First-principles data

Q: What does r2SCAN+rVV10//rev-vdW-DF2 give for [CH3][N]1[Si]2[N]([CH3])[C]12[CH3]* → cyclo[C(CH3)(NCH3)N(CH3)Si]* on nickel (111) (remark: not checked against measurements; a bond is so stretched that an adsorbate may be little more than its pieces)?
A: The energy change of the surface reaction, each species adsorbed on its own is 0.64 eV.

Q: What does r2SCAN+rVV10 with HSE06 band edges give for the Pt_Mo defect in 2H-MoSe2 in #194 (remark: a charge may not be stable)?
A: The lowest stable charge state is -2 e.

Q: What does hybrid DFT (HSE06) give for the As_O defect in baddeleyite (ZrO2) (on the O site with 3 Zr neighbours at a mean 2.09 Å, net spin 1 μB at charge +2 and 0 μB at charge +1) (remark: it has rearranged away from the named sites; one charge is never the lowest (negative U); other motions may carry the capture; the host also self-traps holes; such barriers missed their lab check, and real ones can be far lower)?
A: The hole capture barrier from Marcus theory (initial charge state +1) is 0.81 eV.

Q: What does HISS give for V_Ga–Fe_Ga in GaN (net spin 6 μB at charge -2 and 5 μB at charge -3, in a metastable form at charge -3) (remark: the spin is unsure; such values missed their lab check)?
A: The photoluminescence linewidth at 0 K for recombination of a conduction-band electron with the defect in charge state -2 is 0.46 eV and the photoluminescence linewidth at 0 K for recombination of a valence-band hole with the defect in charge state -3 is 0.44 eV.